At the r2SCAN+rVV10 level, the reaction B-C + HF → B-F + H-C of one molecule with one B-C bond in non-crystalline SiBCN with 8 atom % H (represented by Si<sub>28</sub>B<sub>24</sub>N<sub>54</sub>C<sub>8</sub>H<sub>10</sub>) (at one 1.61 Å bond picked as typical, with the attacked B bonded to 2 N and 1 C, and the leaving C to 1 B and 3 Si at angles of 102°, 110° and 132° to the bond) (remark: this method missed its lab check on reaction energies; the glass is a bond-switching model; this glass's gap and easiest reactions may be those of defects) shows a ΔE<sub>r</sub> with respect to the isolated gas molecule and the empty glass host (exothermic if < 0) of -1.10 eV.